compound & space group & functional & remark & ΔH$_f$ [eV/atom] & observed \\
\hline
V2MoCo9 & P-3m1 & LDA & doubtful: it includes the strain energy of another functional's geometry & -0.1 & - \\
ordered Ge$_{2.5}$Sn$_{1.5}$C$_3$ & #8 & PBEsol & - & 0.7 & - \\
K3H2F & Immm & LDA & doubtful: it includes the strain energy of another functional's geometry & -1.2 & - \\
InGaAl4P2Bi4 & Cm & r²SCAN+SOC & - & -0.1 & - \\
Pt3Cd & P4/mmm & r²SCAN & - & -0.2 & - \\
Ba$_2$LaO$_6$Pd & #225 & HSE06 & doubtful: it includes the strain energy of another functional's geometry & -2.0 & - \\
Al$_3$Rh$_2$Ta & #99 & MS-B86bl & doubtful: it includes the strain energy of another functional's geometry & -0.7 & - \\
C$_2$N$_3$Ta$_4$W & #156 & r²SCAN & - & -0.9 & - \\
AlMnW & #107 & HSE06 & - & 0.4 & - \\
CdMg$_2$Te$_4$Zn & #8 & r²SCAN & - & -0.8 & - \\
BiInS$_6$Sb$_2$ & #44 & r²SCAN & - & -0.1 & - \\
Hg$_2$Zn & #164 & HSE06 & - & 0.1 & - \\
BaCuIn$_3$ & #119 & MACE-MPA-0 (machine-learned potential) & - & -0.2 & - \\
C$_3$Ge$_4$Sn & #156 & MACE-MPA-0 (machine-learned potential) & - & 0.6 & - \\
Sn2Si3C3 & Pm & LDA & - & 0.4 & - \\
CoFe$_3$Sn$_8$ & #89 & MACE-MPA-0 (machine-learned potential) & - & 0.0 & - \\
Br$_6$IrLiRb$_2$ & #164 & r²SCAN+SOC & - & -1.4 & - \\
BaInFeF6 & P3m1 & r²SCAN & - & -3.0 & - \\
Fe$_3$O$_5$Sr$_2$ & #65 & BEEF-vdW & - & -1.8 & - \\
Au$_5$Sn & #12 & N12 & - & -0.1 & Au5Sn (ζ′, hcp, R32): formation enthalpy = -34.8 kJ/mol \\
F$_6$HgNaRb$_2$ & #225 & PBEsol & - & -2.1 & - \\
CrNi$_3$P$_3$Pd$_2$ & #38 & PBEsol & - & -0.6 & - \\
Ag$_2$CdGeSe$_2$Te$_2$ & #5 & PBEsol & - & -0.2 & - \\
AlPd$_5$ & #123 & LDA & - & -0.4 & - \\